1. CuSc23Se24S24 (space group P1, triclinic): r2SCAN calculated density 4.02 g/cm^3, decomposition energy (negative if stable) 86 meV/atom
2. antiperovskite Ca3SnO (space group Pm-3m, cubic): r2SCAN calculated density 3.79 g/cm^3, decomposition energy (negative if stable) -60 meV/atom, E_coh 4.28 eV per atom
3. PrPd3Be2 (space group P6/mmm, hexagonal): r2SCAN calculated density 8.56 g/cm^3, decomposition energy (negative if stable) -27 meV/atom, density of states at the Fermi level 0.37 per eV per atom
4. ZrSiO (space group P4/nmm, tetragonal): r2SCAN calculated density 5.66 g/cm^3, decomposition energy (negative if stable) 260 meV/atom, E_coh 6.34 eV per atom, density of states at the Fermi level 0.18 per eV per atom
5. Tl2Bi3Te5 (space group R-3m): r2SCAN calculated density 7.85 g/cm^3, decomposition energy (negative if stable) 58 meV/atom, E_coh 2.51 eV per atom, density of states at the Fermi level 0.38 per eV per atom
6. TlCd2O2(BO3) (space group Pbam, orthorhombic): r2SCAN calculated density 7.49 g/cm^3, decomposition energy (negative if stable) 6 meV/atom, E_coh 4.26 eV per atom
7. Ag8MgAl7O16 (space group C2/m, monoclinic): r2SCAN calculated density 6.23 g/cm^3, decomposition energy (negative if stable) 7 meV/atom, E_coh 5.07 eV per atom, density of states at the Fermi level 0.28 per eV per atom
8. In16Ga15Ge2P31 (space group R3m): r2SCANh calculated density 4.49 g/cm^3, decomposition energy (negative if stable) 76 meV/atom
9. wurtzite-derived zinc silicon nitride: r2SCAN+rVV10 calculated density 4.94 g/cm^3, decomposition energy (negative if stable) -212 meV/atom, E_coh 5.05 eV per atom
10. Ca3Cd2As2Se2 (space group R-3m, rhombohedral): r2SCAN+rVV10 calculated density 4.85 g/cm^3, decomposition energy (negative if stable) 12 meV/atom, E_coh 3.75 eV per atom
11. AgGa3Te5 (space group P2_13, cubic): r2SCAN+rVV10 calculated density 5.89 g/cm^3, E_coh 3.07 eV per atom
12. Bi3Ga5O12 (space group P2, monoclinic): r2SCAN calculated density 7.22 g/cm^3, decomposition energy (negative if stable) 31 meV/atom, E_coh 4.53 eV per atom
13. LaY2B6 (space group R-3m, rhombohedral): r2SCAN calculated density 5.45 g/cm^3, E_coh 5.93 eV per atom, density of states at the Fermi level 0.395 per eV per atom
14. Nb2SiC (space group P63/mmc): r2SCAN calculated density 6.74 g/cm^3, decomposition energy (negative if stable) 65 meV/atom, E_coh 6.90 eV per atom, density of states at the Fermi level 0.30 per eV per atom
15. SrBe3O4 (space group P-62c, hexagonal): r2SCAN calculated density 3.65 g/cm^3, decomposition energy (negative if stable) -10 meV/atom, E_coh 6.06 eV per atom
16. MgCuAl2GeAs3S2 (space group C222, orthorhombic): r2SCAN calculated density 3.87 g/cm^3, decomposition energy (negative if stable) 145 meV/atom, E_coh 3.71 eV per atom
17. Lu3Hf2N5 (space group I4/mmm, tetragonal): r2SCAN calculated density 12.71 g/cm^3, decomposition energy (negative if stable) 27 meV/atom, E_coh 6.98 eV per atom, density of states at the Fermi level 0.17 per eV per atom
18. VB3 (space group P63/mmc): r2SCAN calculated density 4.46 g/cm^3, decomposition energy (negative if stable) 44 meV/atom, E_coh 6.32 eV per atom, density of states at the Fermi level 0.08 per eV per atom
19. Ba2Ir9Al9 (space group P4/nmm, tetragonal): r2SCAN+rVV10 calculated density 10.36 g/cm^3, decomposition energy (negative if stable) 11 meV/atom, E_coh 6.23 eV per atom, density of states at the Fermi level 0.22 per eV per atom
20. ScZrC (space group Imma, orthorhombic): r2SCAN calculated density 4.71 g/cm^3, decomposition energy (negative if stable) 50 meV/atom, E_coh 6.42 eV per atom, density of states at the Fermi level 0.66 per eV per atom
21. LuSiO3 (space group P4_12_12, tetragonal): r2SCAN calculated density 6.81 g/cm^3, decomposition energy (negative if stable) 126 meV/atom, E_coh 6.74 eV per atom
22. Ba8Hf3Sb4O24 (space group Pm-3m, cubic): r2SCAN calculated density 7.35 g/cm^3, decomposition energy (negative if stable) 6 meV/atom, E_coh 5.78 eV per atom
23. Fe2TaSi (space group Fm-3m, cubic): r2SCAN calculated density 10.73 g/cm^3, decomposition energy (negative if stable) 107 meV/atom, E_coh 5.78 eV per atom, density of states at the Fermi level 0.26 per eV per atom
24. Ti5Hg4 (space group I4/mmm, tetragonal): r2SCAN calculated density 10.33 g/cm^3, E_coh 2.89 eV per atom, density of states at the Fermi level 0.83 per eV per atom